Calculated properties

α-cristobalite SiO2(101) with 4.9 single Si-OH groups per nm², reaction O-Fe(C5H5)* + H2O → O-Fe(OH)* + CpH (co-reactant's ligand exchange; following O-H* + FeCp2 → O-Fe(C5H5)* + CpH; the grafted Fe is bonded to one O and one OH of the surface), 1.63 nm² cell
functional: transition-state theory on ωB97M-V//r²SCAN+rVV10
remark: r2SCAN+rVV10 missed its lab check on barriers; the products lie above the transition state
log10 k_int (k_int in s⁻¹, from an intermediate) at 300 °C: 6.1
log10 k_int (k_int in s⁻¹, from an intermediate) at 400 °C: 7.0

β-Si3N4(0001) with 6.0 NH2 and 6.0 NH per nm², reaction N-H* + Nb(OEt)5 → N-Nb(OEt)4* + EtOH (first ligand exchange), 1.50 nm² cell
functional: transition-state theory on HSE06-D3(BJ)//r²SCAN+rVV10
remark: r2SCAN+rVV10 missed its lab check on barriers; the products lie above the transition state
log10 of the rate constant (s⁻¹) for reaction from the adsorbed state at 100 °C: 3.0
log10 of the rate constant (s⁻¹) for reaction from the adsorbed state at 200 °C: 5.1
log10 of the rate constant (s⁻¹) for reaction from the adsorbed state at 300 °C: 6.5
log10 of the rate constant (s⁻¹) for reaction from the adsorbed state at 400 °C: 7.4

2×1-reconstructed Si(100) surface with each dimer atom capped by a single hydrogen atom, reaction Si-H* + Zr(NMe2)4 → Si-NMe2* + ZrH(NMe2)3 (ligand's swap with surface hydrogen), 1.18 nm² cell
functional: transition-state theory on r²SCAN+rVV10
remark: not checked against measurements; the products lie above the transition state
log10 of the rate constant (s⁻¹) for reaction from the adsorbed state at 100 °C: 3.4
log10 of the rate constant (s⁻¹) for reaction from the adsorbed state at 200 °C: 5.3
log10 of the rate constant (s⁻¹) for reaction from the adsorbed state at 300 °C: 6.5
log10 of the rate constant (s⁻¹) for reaction from the adsorbed state at 400 °C: 7.3